Computed values

compound; symmetry; case; method; remark; result
gallium orthoniobate (GaNbO4); F-43m, cubic; +1.5% strain along [110], no Poisson relaxation; PBEsol+DMFT; -; "maximum PM-phase persistent d-shell moment 0.000 μ_B; largest unscreened (instantaneous) d-shell local moment 1.388 μ_B"
TiCu2Al; Fm-3m; +1.5% uniaxial strain along [110]; GGA-PBEsol; without LO-TO splitting; highest phonon wavenumber at q = 0 (without LO–TO splitting) 300 cm-1
Ge2TeSe4S2; C2, monoclinic; uniaxial [010] strain of -2%; rVV10; -; volume per atom 24 Å³ per atom
ordered FrBr0.75I0.25; Cmmm, orthorhombic; -; HSE06 hybrid DFT; -; electron effective mass m* 0.34 mₑ
Y6Zn4InGa; C2/m, monoclinic; -; BEEF-vdW; -; volume per atom 24 Å³ per atom
rock salt strontium monoxide; -; +1.6% biaxial (001) strain at constant perpendicular cell length; r2SCAN meta-GGA; -; "mean nearest-neighbour (NN) spacing 2.580 Å; shortest O nearest-neighbour distance 2.580 Å; first-shell O bond distance (max.) 2.621 Å"
CdIr3; Imm2, orthorhombic; -; HSE06 hybrid DFT; -; electronic DOS in a window of about ±0.4 eV centered on the Fermi energy 0.491 states/eV per atom
carbon ditelluride (CTe2); R-3c, rhombohedral; -; rev-vdW-DF2; -; calculated direct band gap 1.194 eV